crystal	case	theory	Hirshfeld charge of the Pb atom (in the sixth atomic layer) [e]	Hirshfeld charge of the Pb atom (in the ninth atomic layer) [e]
hydrogen-covered Si(001) (2×1 reconstruction, lateral strain −3.0%)	neutral Pb atom on Si's site, 2.22 nm² surface cell	r2SCAN+rVV10	0.08	0.08